First-principles data

- ordered Mg0.5Zn0.5S0.25Se0.75 (space group P3m1, No. 156), [11-20] axis strained uniaxially by +1%: B1WC calculated smallest direct gap 2.533 eV